Calculated properties

1. HgSc(CO3)2 (space group P-1): r2SCAN + SOC valence-band spin splitting 0.00 meV, k-linear spin-splitting coefficient of the valence band 0.00 eV Å, conduction-band spin splitting 0.00 meV, SOC-induced spin-splitting parameter α (conduction band) 0.00 eV Å